Relaxed structures from a DFT study of Y on C's site in C (Fd-3m)

They can include metastable forms, forms that only their symmetry keeps from distorting, and reference structures, such as a clean host or a free molecule. Many lattices were held, and may come from another functional. Learned potentials proposed many of the starting structures, and made any amorphous part.

A supercell with the defect (215 C and 1 Y atoms, charge +2, net moment 1 μB), relaxed in HSE06:
216
Lattice="0 0 10.6793 0 -10.6793 0 10.6793 0 0" pbc="T T T"
C 4.002 -10.262 0.417
C 0.443 -10.236 0.443
C 7.566 -10.237 0.443
C 2.225 -8.458 0.425
C 5.811 -8.453 0.419
C 9.337 -8.456 0.439
C 0.389 -6.664 0.388
C 4.006 -6.679 0.427
C 7.566 -6.673 0.44
C 5.785 -4.894 0.445
C 9.33 -4.885 0.435
C 2.21 -4.844 0.393
C 0.435 -3.102 0.435
C 4.005 -3.109 0.441
C 7.562 -3.112 0.444
C 2.223 -1.338 0.439
C 5.787 -1.337 0.443
C 9.341 -1.333 0.443
C 3.128 -9.377 1.302
C 6.683 -9.349 1.331
C 10.226 -9.35 1.329
C 1.281 -7.564 1.268
C 4.925 -7.581 1.304
C 8.451 -7.565 1.331
C 6.68 -5.781 1.332
C 10.206 -5.773 1.318
C 3.107 -5.743 1.275
C 1.323 -3.978 1.319
C 4.899 -4 1.332
C 8.45 -3.998 1.33
C 3.115 -2.222 1.331
C 6.676 -2.223 1.332
C 10.227 -2.221 1.33
C 1.331 -0.452 1.331
C 4.898 -0.454 1.331
C 8.452 -0.447 1.332
C 1.934 -6.403 1.893
C 4.139 -8.596 2.084
C 2.226 -10.254 2.221
C 5.811 -10.261 2.227
C 9.337 -10.24 2.224
C 0.425 -8.455 2.225
C 7.568 -8.457 2.222
C 5.804 -6.677 2.225
C 9.334 -6.671 2.218
C 4.002 -4.879 2.231
C 7.57 -4.888 2.223
C 0.395 -4.845 2.203
C 2.222 -3.105 2.219
C 5.79 -3.108 2.225
C 9.334 -3.104 2.221
C 0.438 -1.34 2.222
C 4.007 -1.338 2.222
C 7.569 -1.339 2.225
C 1.282 -9.411 3.116
C 4.925 -9.375 3.098
C 8.451 -9.349 3.115
C 6.687 -7.564 3.116
C 10.218 -7.569 3.11
C 8.455 -5.78 3.114
C 1.281 -5.735 3.08
C 4.965 -5.732 3.125
C 3.119 -3.989 3.112
C 6.701 -3.978 3.114
C 10.214 -3.984 3.113
C 1.331 -2.225 3.114
C 4.899 -2.221 3.115
C 8.453 -2.223 3.114
C 3.113 -0.456 3.114
C 6.688 -0.458 3.114
C 10.208 -0.471 3.112
Y 2.986 -7.392 3.285
C 0.39 -10.291 4.016
C 4.006 -10.252 4
C 7.566 -10.24 4.006
C 5.804 -8.455 4.003
C 9.334 -8.461 4.008
C 0.425 -6.686 3.993
C 7.574 -6.671 4.009
C 2.238 -4.875 3.994
C 9.343 -4.89 4.003
C 5.844 -4.837 4.02
C 0.441 -3.113 4.003
C 4.012 -3.104 4.009
C 7.577 -3.102 4.008
C 2.222 -1.343 4.008
C 5.79 -1.336 4.006
C 9.333 -1.346 4.007
C 1.936 -8.785 4.275
C 4.357 -6.374 4.307
C 3.108 -9.404 4.936
C 10.207 -9.361 4.906
C 6.681 -9.347 4.898
C 1.282 -7.599 4.944
C 4.965 -7.555 4.949
C 8.455 -7.565 4.899
C 6.708 -5.769 4.91
C 10.233 -5.784 4.895
C 1.335 -4.003 4.896
C 4.914 -3.973 4.909
C 8.461 -3.999 4.899
C 3.116 -2.224 4.899
C 6.681 -2.218 4.899
C 10.23 -2.23 4.898
C 1.321 -0.474 4.907
C 8.45 -0.45 4.899
C 4.897 -0.45 4.898
C 3.155 -5.726 4.954
C 2.211 -10.287 5.835
C 5.786 -10.235 5.785
C 9.331 -10.245 5.794
C 0.395 -8.476 5.834
C 7.57 -8.456 5.792
C 4.003 -8.449 5.801
C 2.238 -6.685 5.804
C 5.845 -6.66 5.843
C 9.343 -6.676 5.789
C 0.448 -4.897 5.782
C 7.581 -4.885 5.795
C 4.029 -4.839 5.84
C 2.227 -3.112 5.789
C 5.796 -3.099 5.795
C 9.346 -3.115 5.787
C 0.436 -1.349 5.793
C 4.007 -1.338 5.791
C 7.564 -1.333 5.789
C 1.323 -9.36 6.701
C 4.899 -9.348 6.679
C 8.45 -9.349 6.682
C 3.119 -7.567 6.691
C 6.701 -7.566 6.702
C 10.214 -7.566 6.695
C 1.335 -5.783 6.676
C 4.914 -5.771 6.706
C 8.461 -5.781 6.68
C 3.117 -3.981 6.698
C 6.682 -3.998 6.681
C 10.235 -4.005 6.674
C 1.331 -2.23 6.679
C 4.9 -2.219 6.682
C 8.455 -2.224 6.677
C 3.116 -0.467 6.698
C 10.229 -0.451 6.68
C 6.675 -0.445 6.678
C 0.436 -10.245 7.578
C 4.005 -10.238 7.571
C 7.562 -10.236 7.568
C 2.222 -8.46 7.574
C 5.79 -8.454 7.571
C 9.334 -8.458 7.575
C 0.441 -6.676 7.567
C 4.012 -6.67 7.576
C 7.577 -6.672 7.577
C 2.227 -4.89 7.567
C 5.796 -4.884 7.581
C 9.346 -4.892 7.564
C 0.443 -3.116 7.564
C 4.009 -3.102 7.577
C 7.567 -3.111 7.569
C 2.222 -1.345 7.575
C 5.787 -1.331 7.568
C 9.341 -1.337 7.568
C 10.23 -5.781 8.449
C 1.331 -4 8.45
C 3.115 -9.348 8.457
C 6.676 -9.347 8.457
C 10.227 -9.349 8.458
C 1.331 -7.565 8.454
C 4.899 -7.565 8.458
C 8.453 -7.565 8.457
C 3.116 -5.78 8.455
C 6.681 -5.78 8.461
C 4.9 -3.997 8.461
C 8.455 -4.002 8.455
C 3.115 -2.222 8.457
C 6.676 -2.222 8.457
C 10.232 -2.225 8.454
C 1.331 -0.451 8.459
C 4.897 -0.446 8.457
C 8.452 -0.446 8.456
C 2.223 -10.24 9.342
C 5.787 -10.236 9.343
C 9.341 -10.236 9.347
C 0.438 -8.457 9.339
C 4.007 -8.457 9.341
C 7.569 -8.455 9.34
C 2.221 -6.672 9.336
C 5.79 -6.673 9.343
C 9.333 -6.672 9.333
C 0.436 -4.886 9.33
C 4.007 -4.888 9.341
C 7.564 -4.891 9.346
C 2.222 -3.104 9.334
C 5.787 -3.111 9.348
C 9.341 -3.111 9.342
C 0.441 -1.335 9.345
C 4.005 -1.339 9.34
C 7.564 -1.334 9.345
C 1.331 -9.349 10.227
C 4.898 -9.349 10.226
C 8.452 -9.348 10.232
C 3.113 -7.565 10.223
C 6.688 -7.566 10.221
C 10.208 -7.567 10.208
C 1.321 -5.772 10.205
C 4.897 -5.782 10.23
C 8.449 -5.781 10.229
C 3.116 -3.981 10.212
C 6.675 -4.002 10.235
C 10.229 -3.999 10.228
C 1.331 -2.221 10.228
C 4.897 -2.223 10.234
C 8.452 -2.223 10.233
C 3.115 -0.459 10.22
C 6.674 -0.445 10.234
C 10.231 -0.446 10.234
